We ran r2SCAN on r2SCAN+rVV10 geometries on a surface Al atom (bonded to 3 O, and to O of the adsorbate; 0.3 Å above the adsorbate-free surface's top heavy atom) beside intact adsorbed Si(OEt)4 on bare α-Al2O3(0001) (coverage 0.73 per nm²) and found that its Bader charge of Al (ground state) is 2.48 e and its Bader charge of Al (with the core hole, counting its charge) is 2.98 e.